Simulation summary

r²SCAN gives V₄Co₂Si₅ (Ibam) a 3d-projected local density of states at the Fermi level per eV per vanadium atom of 0.79, a 3d-projected local density of states at the Fermi level per eV per cobalt atom of 0.54 and a 3p-projected local density of states at the Fermi level per eV per silicon atom of 0.079.
r²SCAN predicts that LaAu₂GaGe (P4/nmm) has a 4p-projected local density of states at the Fermi level per eV per germanium atom of 0.32.
r²SCAN gives LaYSi (P4/nmm) a 5d-projected local density of states at the Fermi level per eV per lanthanum atom of 0.54, a 4f-projected local density of states at the Fermi level per eV per lanthanum atom of 0.076, a 4d-projected local density of states at the Fermi level per eV per yttrium atom of 0.70 and a 3p-projected local density of states at the Fermi level per eV per silicon atom of 0.14.
r²SCAN gives V₁₂FeSi₃ (Pmmm) a 3d-projected local density of states at the Fermi level per eV per vanadium atom of 1.01, a 3d-projected local density of states at the Fermi level per eV per iron atom of 0.50 and a 3p-projected local density of states at the Fermi level per eV per silicon atom of 0.14.
r2SCAN+rVV10 predicts that CsAgPb₂Cl₇ (I4̄m2) has a 4d-projected local density of states at the Fermi level per eV per silver atom of 0.41, a 6s-projected local density of states at the Fermi level per eV per lead atom of 0.32, a 6p-projected local density of states at the Fermi level per eV per lead atom of 0.044 and a 3p-projected local density of states at the Fermi level per eV per chlorine atom of 0.30.
r²SCAN predicts that NbV₂Ga₃ (Cmmm) has a 4d-projected local density of states at the Fermi level per eV per niobium atom of 0.66, a 3d-projected local density of states at the Fermi level per eV per vanadium atom of 0.80, a 4s-projected local density of states at the Fermi level per eV per gallium atom of 0.023 and a 4p-projected local density of states at the Fermi level per eV per gallium atom of 0.12.
r²SCAN predicts that Ca₂ZnSi₃ (Fmmm) has a 3d-projected local density of states at the Fermi level per eV per calcium atom of 0.50, a 3d-projected local density of states at the Fermi level per eV per zinc atom of 0.011 and a 3p-projected local density of states at the Fermi level per eV per silicon atom of 0.19.
r²SCAN gives ErPd₃S₄ (Pm3̄n) a 5d-projected local density of states at the Fermi level per eV per erbium atom of 0.025, a 4d-projected local density of states at the Fermi level per eV per palladium atom of 0.51 and a 3p-projected local density of states at the Fermi level per eV per sulfur atom of 0.31.
r²SCAN gives CoRhGaAl (F4̄3m) a 3d-projected local density of states at the Fermi level per eV per cobalt atom of 0.32, a 4d-projected local density of states at the Fermi level per eV per rhodium atom of 0.28, a 4s-projected local density of states at the Fermi level per eV per gallium atom of 0.013, a 4p-projected local density of states at the Fermi level per eV per gallium atom of 0.14 and a 3p-projected local density of states at the Fermi level per eV per aluminum atom of 0.12.
r²SCAN gives La₂Zn₃ (Cmcm) a 5d-projected local density of states at the Fermi level per eV per lanthanum atom of 1.43, a 4f-projected local density of states at the Fermi level per eV per lanthanum atom of 0.15 and a 3d-projected local density of states at the Fermi level per eV per zinc atom of 0.012.
r²SCAN predicts that Mg₂Pd₄Au₃ (C2/m) has a 4d-projected local density of states at the Fermi level per eV per palladium atom of 0.21 and a 5d-projected local density of states at the Fermi level per eV per gold atom of 0.074.
r²SCAN predicts that AmS₂ (P2₁/c) has a 6d-projected local density of states at the Fermi level per eV per americium atom of 0.10, a 5f-projected local density of states at the Fermi level per eV per americium atom of 1.87 and a 3p-projected local density of states at the Fermi level per eV per sulfur atom of 0.31.
r²SCAN gives Ag₂AuF (P4/mmm) a 4d-projected local density of states at the Fermi level per eV per silver atom of 0.035, a 5d-projected local density of states at the Fermi level per eV per gold atom of 0.058 and a 2p-projected local density of states at the Fermi level per eV per fluorine atom of 0.046.
r²SCAN predicts that Sr₂Au₃Ga₄Al (P4̄m2) has a 4d-projected local density of states at the Fermi level per eV per strontium atom of 0.44, a 5d-projected local density of states at the Fermi level per eV per gold atom of 0.10, a 4s-projected local density of states at the Fermi level per eV per gallium atom of 0.046, a 4p-projected local density of states at the Fermi level per eV per gallium atom of 0.47 and a 3p-projected local density of states at the Fermi level per eV per aluminum atom of 0.23.
r2SCAN+rVV10 gives MnAuInTe3 (Cmcm) a 3d-projected local density of states at the Fermi level per eV per manganese atom of 0.19, a 5d-projected local density of states at the Fermi level per eV per gold atom of 0.12, a 5s-projected local density of states at the Fermi level per eV per indium atom of 0.24, a 5p-projected local density of states at the Fermi level per eV per indium atom of 0.14, a 5s-projected local density of states at the Fermi level per eV per tellurium atom of 0.010 and a 5p-projected local density of states at the Fermi level per eV per tellurium atom of 0.35.
r²SCAN predicts that Mg₅NiZn₄ (P4/mmm) has a 3d-projected local density of states at the Fermi level per eV per nickel atom of 0.56 and a 3d-projected local density of states at the Fermi level per eV per zinc atom of 0.004.
r²SCAN predicts that Rh₂PdZn₉ (P4/mmm) has a 4d-projected local density of states at the Fermi level per eV per rhodium atom of 0.54, a 4d-projected local density of states at the Fermi level per eV per palladium atom of 0.19 and a 3d-projected local density of states at the Fermi level per eV per zinc atom of 0.010.
r²SCAN gives Ta4Nb4Pd (I4/mmm) a 5d-projected local density of states at the Fermi level per eV per tantalum atom of 0.66, a 4d-projected local density of states at the Fermi level per eV per niobium atom of 0.73 and a 4d-projected local density of states at the Fermi level per eV per palladium atom of 0.14.
r²SCAN predicts that HfTiInC (P-3m1) has a 5d-projected local density of states at the Fermi level per eV per hafnium atom of 0.33, a 3d-projected local density of states at the Fermi level per eV per titanium atom of 0.55, a 5s-projected local density of states at the Fermi level per eV per indium atom of 0.030, a 5p-projected local density of states at the Fermi level per eV per indium atom of 0.10 and a 2p-projected local density of states at the Fermi level per eV per carbon atom of 0.024.
r²SCAN gives CaAu₂GaAl (P4/nmm) a 3d-projected local density of states at the Fermi level per eV per calcium atom of 0.41, a 5d-projected local density of states at the Fermi level per eV per gold atom of 0.091, a 4s-projected local density of states at the Fermi level per eV per gallium atom of 0.047, a 4p-projected local density of states at the Fermi level per eV per gallium atom of 0.43 and a 3p-projected local density of states at the Fermi level per eV per aluminum atom of 0.54.
r²SCAN gives CoPd₂Se₄ (Imma) a 3d-projected local density of states at the Fermi level per eV per cobalt atom of 0.44, a 4d-projected local density of states at the Fermi level per eV per palladium atom of 0.35 and a 4p-projected local density of states at the Fermi level per eV per selenium atom of 0.39.
r²SCAN gives BaPdCuSi₂ (I4̄m2) a 5d-projected local density of states at the Fermi level per eV per barium atom of 0.58, a 4d-projected local density of states at the Fermi level per eV per palladium atom of 0.33, a 3d-projected local density of states at the Fermi level per eV per copper atom of 0.16 and a 3p-projected local density of states at the Fermi level per eV per silicon atom of 0.59.
r²SCAN gives Sc₄Ru₂RhGa (R3̄m) a 3d-projected local density of states at the Fermi level per eV per scandium atom of 0.50, a 4d-projected local density of states at the Fermi level per eV per ruthenium atom of 0.43, a 4d-projected local density of states at the Fermi level per eV per rhodium atom of 0.28, a 4s-projected local density of states at the Fermi level per eV per gallium atom of 0.072 and a 4p-projected local density of states at the Fermi level per eV per gallium atom of 0.56.
r²SCAN predicts that Ta4Nb4Mo3 (C2/m) has a 5d-projected local density of states at the Fermi level per eV per tantalum atom of 0.94, a 4d-projected local density of states at the Fermi level per eV per niobium atom of 0.94 and a 4d-projected local density of states at the Fermi level per eV per molybdenum atom of 0.59.
r²SCAN predicts that Ba₂Pt₃Ga₅ (Ibam) has a 5d-projected local density of states at the Fermi level per eV per barium atom of 0.42, a 5d-projected local density of states at the Fermi level per eV per platinum atom of 0.23, a 4s-projected local density of states at the Fermi level per eV per gallium atom of 0.049 and a 4p-projected local density of states at the Fermi level per eV per gallium atom of 0.38.
r2SCAN+rVV10 gives La8SnBi3Te4 (R-3m) a 5d-projected local density of states at the Fermi level per eV per lanthanum atom of 0.62, a 4f-projected local density of states at the Fermi level per eV per lanthanum atom of 0.11, a 5s-projected local density of states at the Fermi level per eV per tin atom of 0.002, a 5p-projected local density of states at the Fermi level per eV per tin atom of 0.14, a 6s-projected local density of states at the Fermi level per eV per bismuth atom of 0.002 and a 6p-projected local density of states at the Fermi level per eV per bismuth atom of 0.091.
r²SCAN gives Ti₅Mo (P4/mmm) a 3d-projected local density of states at the Fermi level per eV per titanium atom of 1.29 and a 4d-projected local density of states at the Fermi level per eV per molybdenum atom of 1.26.
r2SCAN+rVV10 predicts that AuV₂Te₆ (C2/m) has a 5d-projected local density of states at the Fermi level per eV per gold atom of 0.074, a 3d-projected local density of states at the Fermi level per eV per vanadium atom of 0.83, a 5s-projected local density of states at the Fermi level per eV per tellurium atom of 0.014 and a 5p-projected local density of states at the Fermi level per eV per tellurium atom of 0.26.
r²SCAN predicts that Ca₃Ir₂Ge₂ (Pbcm) has a 3d-projected local density of states at the Fermi level per eV per calcium atom of 0.16, a 5d-projected local density of states at the Fermi level per eV per iridium atom of 0.36, a 4s-projected local density of states at the Fermi level per eV per germanium atom of 0.014 and a 4p-projected local density of states at the Fermi level per eV per germanium atom of 0.37.
r²SCAN predicts that Ni₃Pd₂Pt₆ (P1̄) has a 3d-projected local density of states at the Fermi level per eV per nickel atom of 0.89, a 4d-projected local density of states at the Fermi level per eV per palladium atom of 0.71 and a 5d-projected local density of states at the Fermi level per eV per platinum atom of 0.80.
r²SCAN gives Ti5AuGa2 (I4/mcm) a 3d-projected local density of states at the Fermi level per eV per titanium atom of 0.81, a 5d-projected local density of states at the Fermi level per eV per gold atom of 0.084, a 4s-projected local density of states at the Fermi level per eV per gallium atom of 0.010 and a 4p-projected local density of states at the Fermi level per eV per gallium atom of 0.15.
r²SCAN gives Rb₂BaAcF₈ (I4̄m2) a 5d-projected local density of states at the Fermi level per eV per barium atom of 0.013, a 6d-projected local density of states at the Fermi level per eV per actinium atom of 0.004, a 5f-projected local density of states at the Fermi level per eV per actinium atom of 0.056 and a 2p-projected local density of states at the Fermi level per eV per fluorine atom of 1.70.